We ran r²SCAN on a sheet of InSb₂Te₄ (No. 166) (2-layer slab) and found that its DOS within ~0.2 eV of E_F is 0.430 states/eV per atom.
We ran HSE on a (001) film of AuIn (~13 Å thick, outermost In replaced by Ag) and found that its DOS within ~0.2 eV of E_F is 0.270 states/eV per atom.
When the (100) surface of RuB2 (Pmmn) (18.5 Å film) is calculated with r2SCAN+SOC, the DOS within ~0.2 eV of E_F is 0.226 states/eV per atom.
We ran r²SCAN on a (110) film of S₃Ta₂ (film thickness ~11 Å) and found that its DOS within ~0.2 eV of E_F is 0.351 states/eV per atom.